DFT results

Compound; System; Theory; Remark; Adsorption energy (negative if bound) [eV]
H2S/Si(111):CH3, with each top-layer Si bonded to a single CH3; molecularly adsorbed at 0.87 per nm²; RPA@PBEsol//r²SCAN+rVV10; not checked against measurements; -0.09